1. rhombohedral ScGa$_{2}$AlO$_{6}$ (R3, No. 146): SevenNet-0 (machine-learned potential) lowest zone-centre optic mode frequency (negative when imaginary) 155.4 cm⁻¹